Computed values

TiHfN2 (R-3m) by HSE => atomic volume 10.5 Å^3/atom
WHfK2O6 (Fm-3m) by PET-MAD-S 1.6 (machine-learned potential) => atomic volume 12.9 Å^3/atom
CdCaSe2 (R-3m) by SevenNet-l3i5 (machine-learned potential) => atomic volume 25.1 Å^3/atom
LaYCu2Si2 (P-3m1) by r²SCAN+D3(BJ)+SOC => atomic volume 19.6 Å^3/atom